DFT results

Within DFT (LDA), a two-dimensional crystal of rhombohedral Ga$_{2}$SeS (space group R3m) (3L) is found to have a calculated electronic band gap of 1.3 eV.

The (11-20) face of hexagonal BiIn (space group P-6m2) (5.1 Å thick layer) was studied in DFT (PBEsol), where its calculated electronic band gap equals 0.0 eV.